Simulation summary

| crystal | symmetry | case | experimental value | theory | formation energy [eV/atom] |
|---|---|---|---|---|---|
| monoclinic AgAuF5 | P2/c | - | - | r²SCAN | -1.24 |
| PbFCl-type calcium fluorochloride | - | - | - | r2SCAN0 | -3.59 |
| triclinic Mn2Na3O6Y | P-1 | - | - | r2SCAN+U+rVV10 | -2.36 |
| monoclinic Br3ClNb | Cc | no spin | - | r2SCAN+D4 | -1.16 |
| monoclinic CoPd2RhSn4 | Pm | - | - | r²SCAN | -0.33 |
| tetragonal Cs3FeO5 | I4/mcm | - | - | r2SCAN+U | -1.30 |
| orthorhombic tin monoxide | Pbca | - | SnO (P4/nmm): formation enthalpy -285.8 kJ/mol (298 K) | r2SCAN+rVV10 | -1.40 |
| orthorhombic BaBr3Tl | Pnma | - | - | r2SCAN+rVV10 | -1.88 |
| GeH | I213 | - | - | r²SCAN | 0.12 |
| tetragonal LiMgRbSe2 | I-4m2 | - | - | HSEsol | -1.43 |
| cubic IrTa3 | Pm-3n | - | - | r²SCAN | -0.54 |
| trigonal BF2H | P3121 | - | - | optB86b-vdW | -1.89 |
| monoclinic Cs2IrNa2O4 | C2/m | - | - | r²SCAN | -1.40 |
| hexagonal PdSr2 | P-62m | - | - | r²SCAN | -0.40 |
| monoclinic Ca3MgO4 | C2/m | no spin | - | r2SCAN+U | -3.14 |
| orthorhombic sodium orthovanadate | Pmn21 | no spin | Na3VO4 (phase not stated): formation enthalpy -1756 kJ/mol (hexagonal) | r²SCAN | -2.34 |
| cubic NNi2W3 | P4132 | - | - | r²SCAN | -0.19 |
| Sc3TiAs2S2 | P4/mmm | - | - | r²SCAN | -1.69 |
| orthorhombic CrS3Sc | Pnma | - | - | r²SCAN | -1.55 |
| rhombohedral LiO3Ru | R-3 | - | - | r²SCAN | -1.45 |
| LiMnF4 | P21/c | - | - | GGA-PBE | -2.63 |
| orthorhombic Al2BeSc | Cmcm | - | - | r²SCAN | -0.30 |
| YRh3Ga2 | Imma | - | - | r²SCAN | -0.83 |
| trigonal Cu2PbS4Si | P3121 | - | - | r2SCAN+rVV10 | -0.58 |